First-principles data

Compound	Symmetry	Functional	Result
triclinic InNi2GeO6	P1	r2SCAN+U	elastic tensor component C44 82.7 GPa; elastic tensor component C55 80.5 GPa; elastic tensor component C66 94.8 GPa; elastic tensor component C14 -1.7 GPa; elastic tensor component C15 10.0 GPa; elastic tensor component C16 11.0 GPa
monoclinic Ga2TeSeS	Cc	r2SCAN+rVV10	elastic tensor component C44 20.1 GPa; elastic tensor component C55 16.6 GPa; elastic tensor component C66 27.8 GPa; elastic tensor component C15 -3.3 GPa; elastic tensor component C25 1.4 GPa; elastic tensor component C35 -4.3 GPa
tetragonal GaIrLaN	P4/nmm	r2SCAN	elastic tensor component C11 175 GPa; elastic tensor component C12 98.6 GPa; elastic tensor component C13 129 GPa; elastic tensor component C33 243 GPa; elastic tensor component C44 44.9 GPa; elastic tensor component C66 62.7 GPa
monoclinic AuCa3Ge3	C2/m	r2SCAN	elastic tensor component C44 46.1 GPa; elastic tensor component C55 38.2 GPa; elastic tensor component C66 36.4 GPa; elastic tensor component C15 10.9 GPa; elastic tensor component C25 4.7 GPa; elastic tensor component C35 10.0 GPa